Rb$_3$GeS$_3$ (C2/m) by r2SCAN meta-GGA -> net spin moment 0.0 Bohr magnetons per atom
V$_{16}$SbSe$_{15}$ (Cm) by r2SCAN meta-GGA -> net spin moment 0.0 Bohr magnetons per atom
Y$_4$As$_3$Se (I4/mmm) by r2SCAN+rVV10 -> net spin moment 0.0 Bohr magnetons per atom
Fe3B2 (Cmmm) by r2SCAN meta-GGA -> net spin moment 1.4 Bohr magnetons per atom
Hg$_3$Cd$_8$MnTe$_{12}$ (P1) by r2SCAN+rVV10 -> net spin moment 0.0 Bohr magnetons per atom
ordered Ga$_{0.5}$Al$_{0.5}$Sb (R3m) by HSE06+D3 -> net spin moment 0.0 Bohr magnetons per atom
Ag$_{16}$In$_7$GaAl$_8$Se$_{32}$ (I-4) by HSEsol -> net spin moment 0.0 Bohr magnetons per atom
LaPd2As2 (I4/mmm) by r2SCAN meta-GGA -> net spin moment 0.0 Bohr magnetons per atom